We ran r2SCAN+rVV10 on cation-anion co-doped ZrO2 (La on 6.25% of metal sites, F on 3.12% of anion sites) in the antipolar orthorhombic Pbca phase (stress-free, Zr30La2O62F2 SQS supercell, one configuration) and found that its effective coordination number of F is 2.7 and its average bond length of F is 2.235 Å.